Relaxed structures from a DFT study of these cases:
- cleavage on the (100) plane of VC (Fm-3m)
- the (100) surface of VC (Fm-3m); cut between atomic planes 2.07 Å apart, with V and C outermost on both sides

They can include metastable forms, forms that only their symmetry keeps from distorting, and reference structures, such as a clean host or a free molecule. Many lattices were held, and may come from another functional. Learned potentials proposed many of the starting structures, and made any amorphous part.

A slab (8 C and 8 V atoms), relaxed in r2SCAN with the first 4 atoms held:
16
Lattice="2.9307 0 0 0 2.9307 0 0 0 27" pbc="T T F"
V 0 0 12.467
C 1.465 1.465 12.467
C 0 0 14.539
V 1.465 1.465 14.539
C 0 0 6.215
V 1.465 1.465 6.391
C 1.465 1.465 8.309
V 0 0 8.381
C 0 0 10.407
V 1.465 1.465 10.393
V 0 0 16.613
C 1.465 1.465 16.599
V 1.465 1.465 18.626
C 0 0 18.698
V 0 0 20.615
C 1.465 1.465 20.791
